DFT results

Calculations on the ALD surface step Rh(CH$_2$CHCH$_2$)(CO)$_2$* + O* → Rh(CH$_2$CHCH$_2$)(CO)* + CO$_2$* on Rh(111) with 7.9 nm⁻² of preadsorbed O (1.01 nm² cell) with rev-vdW-DF2 (remark: the layer rearranges into a higher form than its reference, and a lower one may exist; the search may have missed a lower arrangement of the layer) yield a TS Rh···C distance (bond cleavage) of 2.09 Å, a C-O bond length in the transition state (forming bond) of 1.84 Å, a magnitude of the imaginary frequency at the transition state in the rigid-slab approximation of 365 cm^-1, a q$_{Bader}$(ads) at the TS of -0.43 e and an E$_{ZPE}$(TS) − E$_{ZPE}$(IS) of -0.03 eV.